DFT results

trigonal Mg3Y3Ag2Zn in P31m, neutral magnesium-on-silver antisite, 27-site supercell, all Δμ = 0 relative to the elemental phases by r2SCAN meta-GGA → ΔE_f 0.9 eV
hexagonal CaLaNi4Ge2 in P-6m2, neutral calcium-on-lanthanum antisite, 32 atoms per supercell by DFT (PBEsol) → DOS within ~0.4 eV of E_F 0.613 states/eV per atom
rhombohedral Au3Sb2 in R-3m, lead on the antimony site, 1 in every 14 substituted by r²SCAN+SOC → DOS within ~0.4 eV of E_F 0.429 states/eV per atom
monoclinic W4Mo2C3 in Cm, (010) face, 4.5-Å-thick slab by r2SCAN meta-GGA → average nearest-neighbor distance 2.051 angstrom, slab thickness between the outermost nuclei 3.079 angstrom, minimum interatomic distance 2.023 angstrom
cubic CoAl12 in Im-3, (001) face, 11.1-Å-thick slab by r2SCAN meta-GGA → WF 4.1 eV
triclinic Sc3In7 in P-1, niobium on the scandium site (next to 10 In and 2 Sc), 1 in every 9 substituted by WC (remark: doubtful: it includes the strain energy of another functional's geometry) → ΔE_sub 1.4 eV
chalcopyrite cadmium germanium arsenide in I-42d by DFT (PBEsol) (remark: doubtful: the k-points may have missed a band edge, or a crossing of bands) → theoretical gap between the highest occupied and lowest unoccupied levels 0.020 eV, theoretical maximum gap around the Fermi energy 0.225 eV; vs observed: band gap = 0.53 eV
orthorhombic SrLa5Au6 in Cmmm by DFT (PBEsol) → bulk modulus K 69 GPa
titanite-type CaGe2O5 in C2/c, Pt substituting for Ca, 1 in 4 by HSE06 hybrid DFT → unit cell dimension a 6.435 angstrom, b-axis length 8.768 angstrom, lattice parameter c 6.997 angstrom, average distance from the dopant site to its 7 nearest neighbors 2.421 angstrom, atomic volume change ΔΩ/Ω_0 -1.484 %
HfGe4SiN8 in R3m, O substituting for N (next to 1 Si), 1 in 32 by r2SCAN meta-GGA → ΔE_sub -2.0 eV
tetragonal ordered Hf0.5Zr1.5TiNi in I4mm by MS1 (remark: doubtful: it includes the strain energy of another functional's geometry) → enthalpy of formation -0.2 eV per atom
orthorhombic MgNi3PdAg4 in Imm2 by SevenNet-l3i5 (machine-learned potential) → cell volume per atom 15 Å^3/atom
InGa2As2Sb in Cm, (010) surface, 10.5 Å film by optPBE-vdW → ionization energy 5.0 eV
monoclinic AgBi2Se3Cl in P2_1/m, (010) face, 8.2-Å-thick slab by HISS → theoretical direct gap E_g,dir 1.800 eV
HfZrNb2N4 in P-6m2, neutral Hf-on-Zr antisite, 32-atom cell, from the pure elements by r2SCAN meta-GGA → ΔE_f 0.1 eV
rhombohedral Co4Cu in R-3m by r2SCAN meta-GGA → total magnetic moment per atom 1.4 μB/atom